At the r2SCAN+rVV10 level, Ca4As2O in I-42d, No. 122 shows a volume of 28.4 Å³/atom.
At the LDA level, Li2Au3 in P4/m shows a volume of 14.8 Å³/atom.